Calculated properties

RuNiGe2 [Pmn21], (100) surface, 6.3 Å film | DFT-LDA | WF: 4.83 eV